Simulation summary

## the reaction IrCp(CO)2* → Ir(cyclo[CCHCHCHCH])(CO)2* + H* on Ir(100)
optB88-vdW//rev-vdW-DF2 results
remark: the same calculation in rev-vdW-DF2 missed its lab check; an adsorbate's ring lies on the surface, and has nearly left its metal; it probably has a faster way to split
activation barrier from the adsorbed reactant: 0.77 eV

## loss of one H atom from adsorbed CH3CH(CH3)OH to the Ru(0001) surface, leaving CH3CH(CH3)O* and H*, at a PF3 precoverage of 2.9 per nm², supercell area of 1.02 nm²
r²SCAN+rVV10//rev-vdW-DF2 results
remark: the same calculation in rev-vdW-DF2 missed its lab check on clean surfaces' barriers
activation barrier from the adsorbed reactant: 0.83 eV
energy of the transition state less that on the clean surface, both relative to the gas: -0.05 eV

## reaction Rh(cod)(Cp)* → Rh(cod)* + (Cp)* on Rh(211) precovered with 7.9 O per nm², 1.78 nm² cell, cod: 1,5-cyclooctadiene
RPBE//rev-vdW-DF2 results
remark: the surface itself rearranges; the layer rearranges into a higher form than its reference, and a lower one may exist; an adsorbate's ring lies on the surface, and has nearly left its metal; the reactant is unbound in this method, so this means little; the top lies below the separated reactants or products
activation barrier from the adsorbed reactant: -0.42 eV

## *MoO2I2 → *MoOI2 + *O on Mo(321) predosed with aluminum to 5.4 atoms nm⁻², supercell area of 1.11 nm²
r²SCAN+rVV10//rev-vdW-DF2 results
remark: the same calculation in rev-vdW-DF2 missed its lab check on clean surfaces' barriers; it may split as it lands
activation barrier from the adsorbed reactant: 0.34 eV

## dissociation of surface-bound SiH3N(C(CH3)(NCH3))(CH3) into surface-bound N,N'-dimethylacetamidinate (Me-amd) and SiH3 on Ni/Si-terminated NiSi(010) (axes b < a < c), Me-amd: N,N'-dimethylacetamidinate
optB88-vdW//rev-vdW-DF2 results
remark: the same calculation in rev-vdW-DF2 missed its lab check; it probably has a faster way to split
activation barrier from the adsorbed reactant: 0.42 eV
energy of the transition state relative to the gas-phase reactant: -1.55 eV